Computed values

Formula & System & Method & WBI(Mo–N_leaving) & Central Mo atomic charge (IAO) [e] & Partial charge on the leaving nitrogen from intrinsic atomic orbital analysis [e] & Wiberg index of the developing Mo···Cl bond \\
\hline
the first transition state in the aqueous cleavage of the Mo-N bond of MoO2(OH)-NHMoO2OH (a cluster model of the oxidised surface of a nitride of Mo) by HCl & 3 further explicit waters, etchant at 1 mol/L, its parts already together, a path on which the metal first binds the new group; at this point: Mo-Cl forms & ωB97M-V/SMD//B3LYP-D4 & 0.60 & 1.90 & -0.93 & 0.04 \\